{"compound": "cubic ZnS", "system": "Ca-for-Zn substitution (Ca_Zn)", "method": "DFT-HSE06", "only stable charge [e]": 0.00}
{"compound": "ordered Ga₀.₂₅Al₀.₇₅P", "space_group": "P4̄3m", "system": "As-for-P substitution (As_P), atomically ordered alloy", "method": "DD-RSH-CAM", "only stable charge [e]": 0.00}